Computed values

Crystal; Symmetry; System; Method; Remark; Result
Li3PSe4; P-43m, #215; -; LDA; without LO-TO splitting; maximum zone-center phonon frequency (no LO-TO splitting) 468 cm^-1
MgZr4Ag; P4/mmm; -; HSE; without LO-TO splitting; maximum zone-center phonon frequency (no LO-TO splitting) 215 cm^-1
BeMg2Zn2Te5; R3m; -2.4% uniaxial strain along [1-100]; PET-OMAD-S+D3(BJ) (machine-learned potential); -; "energy difference ΔE with respect to the unstrained lattice 2.504 meV per atom; uniaxial normal stress (compression negative) -1.227 GPa"
BrHOPb; P63mc, #186; -; GGA-PBEsol; -; ΔEf -1.1 eV/atom
Sr2ZnCd3Al2Si2; C2; -; r²SCAN; -; near-Fermi-level density of states (DOS, window half-width ≈ 0.4 eV) 0.231 states/eV per atom
CHfNTi; Pmm2, #25; in the TiNbCN lattice; TM; -; calculated VBM–CBM gap 0.0 eV
PbSnSSe; R3m; +0.8% biaxial strain in the (0001) plane; r²SCAN; -; wavenumber of the lowest-lying optical phonon at the Brillouin zone centre (negative if imaginary) -52.70 cm^-1
Rb2BaThTe4 (rubidium barium thorium telluride); P2/m, #10; -; GGA-PBEsol; without LO-TO splitting; maximum zone-center phonon frequency (no LO-TO splitting) 135 cm^-1
La-Zn-Ga compound LaZnGa3; I4mm, #107; -; AM05; -; ΔEf -0.5 eV/atom
BrH4ILiNaO2; Pm, #6; under 2 GPa pressure; GGA-PBEsol; -; volume per atom 14 A^3/atom
Ba2SrPbTe3S; Pm; -; vdW-DF-cx; -; ΔEf -1.6 eV/atom
Pt4S3Se2Te3; P3m1, #156; -; r2SCAN+rVV10; -; "calculated density 8.904 g/cm3; mean nearest-neighbor separation 2.568 angstrom; lattice parameter a 3.665 angstrom; lattice parameter c 22.72 angstrom; mean bond length between the Pt site and its 6 nearest neighbours 2.573 angstrom"
HfCuNiAl; P63mc; -; SOGGA; -; near-Fermi-level density of states (DOS, window half-width ≈ 0.2 eV) 0.561 states/eV per atom
W-Pt compound WPt2; I4/mmm, #139; -; GGA-PBEsol; -; "near-Fermi-level density of states (DOS, window half-width ≈ 0.2 eV) 0.537 states/eV per atom; mean carrier speed at the Fermi energy 2.456 10⁵ m/s"
AsIS; P21/m, #11; -; vdW-DF3-opt1; -; ΔEf -0.4 eV/atom
AlCd2NaSSe3; Cm, #8; -; MACE-MPA-0+D3(BJ) (machine-learned potential); -; volume per atom 26 A^3/atom